Crystal; Space group; Case; Functional; Result
TlRuO3; R-3, #148; transition: Néel; r²SCAN fit to orders, Monte Carlo; Néel temperature from energy mapping 379 K
PrZn3; Pnma; (210) surface; r²SCAN; workfunction 3.4 eV
BaCaPtAs2; C2/m, #12; -; r²SCAN; net magnetic moment μ 0.0 μB per atom
zinc-blende MgTe; -; -; derived from diffusion Monte Carlo on cohesion (with LDA's fixed nodes) and from the RPA on formation and cohesion (on r²SCAN's orbitals); RPA underestimation of the cohesive energy 0.20 eV atom⁻¹
U2TiC2; C2/m, #12; -; r²SCAN; cell volume per atom 14 Å3/atom
Sc3Ti5N8; R-3m, #166; -; r²SCAN with the coupling to phonons; γ (r2SCAN) 20.52 mJ/(mol K²)
BiAl3O6; P-3, #147; -; r²SCAN+rVV10; cell volume per atom 11 Å3/atom
CoFeScO4; R3m, #160; -; r²SCAN+U; cell volume per atom 12 Å3/atom